Simulation summary

## gas-phase reaction Ge(NEtMe)2 → GeH(NEtMe) + MeN=CHMe
PBE0-D3(BJ) results
remark: not checked against measurements
activation enthalpy at 298 K (one step): 143.4 kJ/mol
activation entropy at 298 K and 1 bar (one step): 11 J/(mol K)

## clean RuAl(110) surface, O atom (bonded to C, and to Ru of the surface; one of 3 alike) of intact adsorbed tricarbonyl(1,3-cyclohexadiene)ruthenium, coverage 1.00 × 10¹⁴ cm⁻²
RPBE ΔSCF on r2SCAN+rVV10 geometries results
remark: not checked against measurements
core-level O 1s binding-energy shift (relative to O bonded to C in gaseous Ru(chd)(CO)3, after adding the adsorbate-free surface's work function): -3.47 eV

## cyclo-[CH2CH2CH2CH2CH2CH] on Si-terminated Mo5Si3(110)
r2SCAN+rVV10//rev-vdW-DF2 results
remark: the same calculation in rev-vdW-DF2 missed its lab check
formation energy (against CH4(g) and H2(g)): 4.20 eV

## low quartz (SiO2), Al(Si)–V(O) center, most stable configuration of each charge state
DD-r2SCAN results
remark: its two charges lie on unlike sites or axes; not checked against measurements
transition level above valence band (+1/-1): 5.72 eV
pressure coefficient of the transition level's height above the valence band (+1/-1): -2 meV/GPa
pressure coefficient of the transition level's depth below the conduction band (+1/-1): 131 meV/GPa